{"compound": "bare Co(0001)", "system": "F atom (bonded to Mo; F-Mo 1.83 Å; one of 2 alike) of intact adsorbed MoF6, coverage 1.19 per nm²", "method": "RPBE ΔSCF on r2SCAN+rVV10 geometries", "remark": "its lab check passed, but had no case like this; at best metastable, as a reacted form is lower; a charge-transfer final state, so the main line may lie higher", "core-level F 1s binding energy (from the Fermi level, calibrated to one measured line) [eV]": 683.73}
{"compound": "β-Si3N4(0001) with 6.0 NH2 and 6.0 NH per nm²", "system": "F atom (in F2Si; bonded to Si; one of 2 alike) of reacted SiF2 (turned into F2H2NSi (with NH2 from the slab, on Si)), coverage 0.67 per nm²", "method": "r2SCAN ΔSCF on r2SCAN+rVV10 geometries", "remark": "its lab check passed, but had no case like this; other products may be lower", "core-level F 1s binding energy (from the vacuum level of the adsorbate-free surface, calibrated to one measured line) [eV]": 690.21}
{"compound": "clean (100)-oriented TiN surface", "system": "F atom (bonded to C; one of 4 alike) of intact adsorbed hexafluorobutadiene, at a coverage of 0.86/nm²", "method": "PBEsol ΔSCF on r2SCAN+rVV10 geometries", "remark": "its lab check passed, but had no case like this; partly dissociated, with a bond stretched by over 18%; at best metastable, as a reacted form is lower", "core-level F 1s binding energy (from the Fermi level, calibrated to one measured line) [eV]": 686.79}
{"compound": "Mo(110), with half a layer of O in threefold hollows (2×1)", "system": "F atom (bonded to 3 Mo of the surface) of reacted SF6 (split into F3S (on O) and 3 × F (on Mo)), coverage 0.89 per nm²", "method": "PBEsol ΔSCF on r2SCAN+rVV10 geometries", "remark": "its lab check passed, but had no case like this; other products may be lower", "core-level F 1s binding energy (from the Fermi level, calibrated to one measured line) [eV]": 684.61}
{"compound": "F-covered α-cristobalite SiO2(101) (F coverage = 4.9 nm⁻²)", "system": "surface F atom (bonded to Si, and to Al of the adsorbate; 0.5 Å below the adsorbate-free surface's top heavy atom) beside intact adsorbed AlMe2Cl, at a coverage of 0.61/nm²", "method": "PBEsol ΔSCF on r2SCAN+rVV10 geometries", "remark": "its lab check passed, but had no case like this", "core-level F 1s binding energy (from the vacuum level of the adsorbate-free surface, calibrated to one measured line) [eV]": 694.00}
{"compound": "fluorine-terminated m-HfO2(001) with a bridging F density of 7.6 nm⁻²", "system": "surface F atom (bonded to 2 Hf, and to Hf of the adsorbate; 0.1 Å above the adsorbate-free surface's top heavy atom) beside intact adsorbed HfCl4, at a coverage of 0.95/nm²", "method": "HSE06 ΔSCF on r2SCAN+rVV10 geometries", "remark": "its lab check passed, but had no case like this; one of several forms of this termination; the surface is metastable, as it has a lower form", "core-level F 1s binding energy (from the vacuum level of the adsorbate-free surface, calibrated to one measured line) [eV]": 691.20}
{"compound": "α-Al2O3 (0001) (hydroxylated, bridging OH: 15.3 nm⁻²)", "system": "F atom (bonded to 2 Al of the surface) of reacted PF5 (split into F4HOP (with OH from the slab, with no bond to the surface) and F (on Al)), at a coverage of 0.73/nm²", "method": "PBEsol ΔSCF on r2SCAN+rVV10 geometries", "remark": "its lab check passed, but had no case like this; other products may be lower", "core-level F 1s binding energy (from the vacuum level of the adsorbate-free surface, calibrated to one measured line) [eV]": 689.43}
{"compound": "bare Al(111)", "system": "F atom (bonded to Al of the surface) of reacted WF6 (split into F5W (on Al) and F (on Al)), coverage 0.91 per nm²", "method": "RPBE ΔSCF on r2SCAN+rVV10 geometries", "remark": "its lab check passed, but had no case like this; other products may be lower", "core-level F 1s binding energy (from the Fermi level, calibrated to one measured line) [eV]": 683.61}